Computed values

| compound | space group | case | functional | calculated VBM–CBM gap [eV] | experimental value |
|---|---|---|---|---|---|
| PdPtH₆ | R3̄, No. 148 | (101̄0) in-plane biaxial strain of -0.8% | TM | 0.00 | - |
| SbNbO₄ | Cmc2₁, No. 36 | under biaxial strain of +1.6% in the (001) plane, other dimensions fixed | SG4 | 2.10 | unstrained SbNbO4 (Pna21): band gap = 3.12 eV (powder) |
| Cu2ZnSnS4 | I-42m | -1.5% uniaxial strain along [100] | r2SCAN0 | 2.01 | - |
| LiCaSb | P4/nmm | - | r2SCAN | 1.14 | - |
| HfZrSe₂Te₂ | P3̄m1, No. 164 | (0001) in-plane biaxial strain of +0.5% | LDA | 0.00 | - |
| B1 InAs | - | - | r2SCAN+SOC | 0.00 | InAs (F-43m): band gap = 0.35 eV (bulk) |
| Ta₂TiCN₂ | Ama2, No. 40 | - | HISS+SOC | 0.00 | - |
| Pt₂CdZn | Pmmm, No. 47 | with the lattice vectors of Pt₂AgZn | HSE06 | 0.00 | - |